* KCoNiIn9 (P-6m2): GGA-PBEsol density 7.150 g/cm^3, average distance from each atom to its closest neighbor 2.769 angstrom, lattice parameter a 8.650 angstrom, c 4.266 angstrom, mean separation ⟨d⟩ between cobalt and its 9 closest neighbors 2.709 angstrom, mean separation ⟨d⟩ between nickel and its 9 closest neighbors 2.731 angstrom
* Zr2TiSnO8 (No. 119): GGA-PBE density 5.051 g/cm^3, average distance from each atom to its closest neighbor 1.925 angstrom, lattice parameter a 6.862 angstrom, c 6.662 angstrom, mean separation ⟨d⟩ between tin and its 4 closest neighbors 1.946 angstrom, mean separation ⟨d⟩ between titanium and its 4 closest neighbors 1.821 angstrom
* Zr4NiPd3Sn4 (No. 215): GGA-PBE density 7.956 g/cm^3, average distance from each atom to its closest neighbor 2.707 angstrom, lattice parameter a 6.334 angstrom, mean separation ⟨d⟩ between nickel and its 8 closest neighbors 2.693 angstrom, mean separation ⟨d⟩ between palladium and its 8 closest neighbors 2.760 angstrom
* Ba2Sn5Ge (Amm2): DFT-LDA density 6.835 g/cm^3, average distance from each atom to its closest neighbor 3.091 angstrom, lattice parameter a 5.259 angstrom, unit-cell parameter b 6.994 angstrom, c 12.43 angstrom, mean separation ⟨d⟩ between tin and its 10 closest neighbors 3.281 angstrom
* Zn3Cd2HgS6 (No. 6): GGA-PBEsol density 5.127 g/cm^3, average distance from each atom to its closest neighbor 2.383 angstrom, lattice parameter a 6.903 angstrom, unit-cell parameter b 3.937 angstrom, c 9.700 angstrom, cell angle beta (conventional cell) 91.04 deg
* ordered K0.5Rb1.5HgO2 (No. 38): GGA-PBE density 5.042 g/cm^3, average distance from each atom to its closest neighbor 2.297 angstrom, lattice parameter a 5.923 angstrom, unit-cell parameter b 5.930 angstrom, c 14.27 angstrom
* In3Al3SbP2As3 (No. 157): GGA-PBE density 4.383 g/cm^3, average distance from each atom to its closest neighbor 2.519 angstrom, lattice parameter a 7.263 angstrom, c 6.916 angstrom, mean separation ⟨d⟩ between phosphorus and its 4 closest neighbors 2.483 angstrom, mean separation ⟨d⟩ between antimony and its 4 closest neighbors 2.758 angstrom
* ordered In0.75Ga0.25Sb0.25P0.75 (No. 160): GGA-PBE density 4.788 g/cm^3, average distance from each atom to its closest neighbor 2.529 angstrom, lattice parameter a 8.490 angstrom, c 10.48 angstrom, mean separation ⟨d⟩ between indium and its 4 closest neighbors 2.647 angstrom, mean separation ⟨d⟩ between gallium and its 4 closest neighbors 2.499 angstrom
* Cs4BaNa7 (No. 164): DFT-LDA density 2.260 g/cm^3, average distance from each atom to its closest neighbor 3.917 angstrom, lattice parameter a 7.646 angstrom, c 12.04 angstrom, mean separation ⟨d⟩ between barium and its 6 closest neighbors 3.852 angstrom, mean separation ⟨d⟩ between sodium and its 6 closest neighbors 3.785 angstrom
* ordered LiTa0.75Nb0.25O3 (No. 146): GGA-PBEsol density 6.769 g/cm^3, average distance from each atom to its closest neighbor 1.937 angstrom, lattice parameter a 5.136 angstrom, c 27.55 angstrom, mean separation ⟨d⟩ between tantalum and its 6 closest neighbors 1.991 angstrom, mean separation ⟨d⟩ between niobium and its 6 closest neighbors 1.990 angstrom
* AlMo (No. 10): GGA-PBEsol density 6.709 g/cm^3, average distance from each atom to its closest neighbor 2.645 angstrom, lattice parameter a 2.696 angstrom, unit-cell parameter b 4.501 angstrom, c 7.555 angstrom, cell angle beta (conventional cell) 95.31 deg
* NdMn6SiGe5 (No. 187): GGA-PBE density 7.608 g/cm^3, average distance from each atom to its closest neighbor 2.535 angstrom, lattice parameter a 5.176 angstrom, c 8.139 angstrom, mean separation ⟨d⟩ between germanium and its 6 closest neighbors 2.587 angstrom, mean separation ⟨d⟩ between silicon and its 6 closest neighbors 2.508 angstrom
* IrPtRh4Co6 (No. 1): r²SCAN density 12.50 g/cm^3, average distance from each atom to its closest neighbor 2.529 angstrom, lattice parameter a 4.925 angstrom, unit-cell parameter b 5.366 angstrom, c 6.815 angstrom, mean separation ⟨d⟩ between iridium and its 12 closest neighbors 2.624 angstrom
* Ga4P3N (No. 215): GGA-PBE density 4.377 g/cm^3, average distance from each atom to its closest neighbor 2.185 angstrom, lattice parameter a 5.270 angstrom, mean separation ⟨d⟩ between phosphorus and its 4 closest neighbors 2.356 angstrom, mean separation ⟨d⟩ between nitrogen and its 4 closest neighbors 2.083 angstrom
* ordered AlSb0.25P0.75 (No. 215): GGA-PBEsol density 2.983 g/cm^3, average distance from each atom to its closest neighbor 2.424 angstrom, lattice parameter a 5.642 angstrom, mean separation ⟨d⟩ between phosphorus and its 4 closest neighbors 2.402 angstrom, mean separation ⟨d⟩ between antimony and its 4 closest neighbors 2.575 angstrom
* ordered Hf0.75Zr0.25O2 (No. 121): GGA-PBE density 9.133 g/cm^3, average distance from each atom to its closest neighbor 2.071 angstrom, lattice parameter a 5.103 angstrom, c 10.54 angstrom, mean separation ⟨d⟩ between hafnium and its 4 closest neighbors 2.070 angstrom, mean separation ⟨d⟩ between zirconium and its 4 closest neighbors 2.075 angstrom